Computed values

crystal & case & method & remark & result \\
\hline
single WS$_{2}$ layer on BcB sites between two MoS$_{2}$ layers on AbA sites & stacking written from the bottom layer up, anion sites capitalized, lattice mismatch fully accommodated by strain & r²SCAN+rVV10 & not checked against measurements & unit cell length a 3.172 Å; biaxial strain Δa/a$_{0}$ of the MoS$_{2}$ sheet 0.02 %; biaxial strain Δa/a$_{0}$ of the WS$_{2}$ sheet -0.04 %; interlayer binding energy E$_{b}$ per interface 21.84 meV/Å²; potential step (top vacuum minus bottom vacuum) 0.0 mV; 2D electric polarization along the upward surface normal 0.000 pC/m \\
5-layer stack of WS2 in AbA BcB CbC AcA CbC stacking & stacking written from the bottom layer up, anion sites capitalized & r²SCAN+rVV10 & - & lattice constant a (taken from the isolated layer and kept fixed) 3.173 Å \\
4-layer stack of InSe in AbbA CaaC AccA CbbC stacking & stacking written from the bottom layer up, anion sites capitalized & rev-vdW-DF2 & not checked against measurements & lattice constant a (taken from the isolated layer and kept fixed) 4.035 Å; interlayer binding energy E$_{b}$ per interface 15.74 meV/Å²; potential step (top vacuum minus bottom vacuum) 0.0 mV; 2D electric polarization along the upward surface normal 0.000 pC/m \\
bilayer of α-In2Se3 (fourfold side down) sliding from AbBcA BaAcB to AbBcA CbBaC stacking & stacking written from the bottom layer up, anion sites capitalized & rev-vdW-DF2 & not checked against measurements; a layer's own planes slip at some shifts, so it may keep its form only by symmetry & lattice constant a (taken from the isolated layer and kept fixed) 4.057 Å \\
4-layer MoSe$_{2}$ with mixed 3R/2H stacking (AbA BcB CbC AcA) & stacking written from the bottom layer up, anion sites capitalized & LDA & not checked against measurements & lattice constant a (taken from the isolated layer and kept fixed) 3.244 Å; potential step (top vacuum minus bottom vacuum) 0.0 mV; 2D electric polarization along the upward surface normal 0.000 pC/m \\
5-ML WSe$_{2}$ with AbA/CaC/AcA/CbC/BcB interlayer registry & stacking written from the bottom layer up, anion sites capitalized & rev-vdW-DF2 & not checked against measurements & lattice constant a (taken from the isolated layer and kept fixed) 3.299 Å; interlayer binding energy E$_{b}$ per interface 22.79 meV/Å²; potential step (top vacuum minus bottom vacuum) -0.1 mV; 2D electric polarization along the upward surface normal -0.001 pC/m \\
4-layer stack of BN in Ab Bc Cb Ba stacking & stacking written from the bottom layer up, anion sites capitalized & optB86b-vdW & not checked against measurements & lattice constant a (taken from the isolated layer and kept fixed) 2.510 Å; interlayer binding energy E$_{b}$ per interface 25.27 meV/Å²; potential step (top vacuum minus bottom vacuum) 286.9 mV; 2D electric polarization along the upward surface normal 2.540 pC/m \\
4-layer stack of GaSe in AbbA BccB AbbA BccB stacking & stacking written from the bottom layer up, anion sites capitalized & rev-vdW-DF2 & not checked against measurements & lattice constant a (taken from the isolated layer and kept fixed) 3.783 Å; interlayer binding energy E$_{b}$ per interface 15.64 meV/Å²; potential step (top vacuum minus bottom vacuum) -24.2 mV; 2D electric polarization along the upward surface normal -0.214 pC/m \\
5-layer stack of MoS2 in AbA BcB CbC BaB AcA stacking & stacking written from the bottom layer up, anion sites capitalized & optB86b-vdW & not checked against measurements & lattice constant a (taken from the isolated layer and kept fixed) 3.161 Å; interlayer binding energy E$_{b}$ per interface 25.26 meV/Å²; potential step (top vacuum minus bottom vacuum) -178.1 mV; 2D electric polarization along the upward surface normal -1.577 pC/m \\
a stack of MoSe2, WSe2 and WSe2 (bottom to top) in AbA BaB CbC stacking & sites lettered from the bottom, anions in capitals, strained to a common lattice & rev-vdW-DF2 & not checked against measurements & unit cell length a 3.297 Å; interlayer binding energy E$_{b}$ per interface 22.68 meV/Å²; potential step (top vacuum minus bottom vacuum) 93.4 mV; 2D electric polarization along the upward surface normal 0.827 pC/m \\
antiparallel PtS$_{2}$ homobilayer switching from AbC AcB to AbC BaC stacking by interlayer sliding & with +2% biaxial strain applied, stacking notation starts at the bottom, capitals mark anions & optB86b-vdW & not checked against measurements & a (fixed at the monolayer value for the given strain) 3.615 Å; Δ(V$_{vac}$,top − V$_{vac}$,bottom) -205.9 mV; 2D ferroelectric polarization (half the magnitude of the out-of-plane dipole change per area on switching) 0.911 pC/m; 2D elastic stiffness constant C$_{11}$ of the monolayer 82.2 N/m; 2D elastic stiffness constant C$_{12}$ of the monolayer 18.6 N/m \\
4-layer stack of H-MoTe2 in AbA BcB CbC BaB stacking & stacking written from the bottom layer up, anion sites capitalized & rev-vdW-DF2 & not checked against measurements & lattice constant a (taken from the isolated layer and kept fixed) 3.523 Å; interlayer binding energy E$_{b}$ per interface 23.20 meV/Å²; potential step (top vacuum minus bottom vacuum) -116.6 mV; 2D electric polarization along the upward surface normal -1.032 pC/m \\
antiparallel HfS$_{2}$ homobilayer switching from AbC AcB to AbC BaC stacking by interlayer sliding & with -4% biaxial strain applied, stacking notation starts at the bottom, capitals mark anions & r²SCAN+rVV10 & not checked against measurements & a (fixed at the monolayer value for the given strain) 3.482 Å; Δ(V$_{vac}$,top − V$_{vac}$,bottom) -127.8 mV; 2D ferroelectric polarization (half the magnitude of the out-of-plane dipole change per area on switching) 0.566 pC/m; interlayer binding energy 18.03 meV/Å²; energy barrier to lateral sliding of the layers 11.03 meV per unit cell; E$_{barrier}$/A for interlayer sliding 1.050 meV/Å² \\